Computed values

## ZnBeTe2 [Pna21]
G0W0@r²SCAN (with r²SCAN's spin-orbit coupling added) results
theoretical G0W0+SOC direct band gap: 2.94 eV
theoretical Eg,dir − Eg (G0W0+SOC): 0.00 eV

## LuAu3O6 [C2/m], temperature: 900, bands: hse06, carriers: electrons, doping: 19
strained cells' stresses (r²SCAN) results
AMSET input longitudinal modulus: 157 GPa

## MgSiN2 [Pmc21], (120) surface
r2SCAN results
surface energy per unit area: 1.80 J/m^2

## W3B2C [Cmcm]
r²SCAN+D4, with independent particles results
extinction coefficient k of the film at 248 nm: 2.72
Re(ñ) of the film at 248 nm: 2.65

## ScMnCo4Al2 [R-3m], (01-18) surface
r2SCAN results
surface energy per unit area: 2.12 J/m^2

## LaHoTi2O5S2(110) [I4mm]
r2SCAN results
surface energy per unit area: 0.95 J/m^2

## Mg2BeN2 [R-3m]
r2SCAN results
ρ_calc: 2.30 g/cm³
decomposition energy ΔEd (compound minus competing phases): 102 meV per atom
cohesive energy: 4.33 eV/atom

## Hg2GaCl5 [Cmme]
r²SCAN+rVV10 results
ΔHf: -0.97 eV/atom